Simulation summary

## Mg2 Na2 O3 in P21/c, #14
r2SCAN results
electron effective mass m_n* (density of states): 0.39 m_e
300 K effective density of conduction-band states N_C: 6e+18 cm⁻³
spacing of the two lowest CBs: 3.67 eV
hole effective mass m_p*: 3.8 m_e
effective hole mass for density of states calculations: 10 m_e
valence-band effective DOS at 300 K: 8.2e+20 cm⁻³